According to DFT (r2SCAN), CaCu₂S₂ in P3̄m1 has a heat of formation of -1.10 eV/atom.
At the DFT (r2SCAN) level, GdNb₄Ge in Cmcm shows a heat of formation of -0.30 eV/atom.
At the DFT (r2SCAN) level, Hf₂NbB₄N in P6₃/mmc shows a heat of formation of -1.17 eV/atom.
At the DFT-PBE level, gadolinium dodecaboride in Fm3̄m shows a heat of formation of -0.24 eV/atom.
According to DFT (r2SCAN), CaMgAlF7 in Imma has a heat of formation of -3.94 eV/atom.
At the r²SCAN+rVV10 level, KPbBr3 in Cmcm shows a heat of formation of -1.43 eV/atom.
At the DFT (r2SCAN) level, Tl4(OCN)Cl3 in P4mm shows a heat of formation of -0.91 eV/atom.
According to DFT (r2SCAN), Li2MgAl in Fm-3m has a heat of formation of -0.10 eV/atom.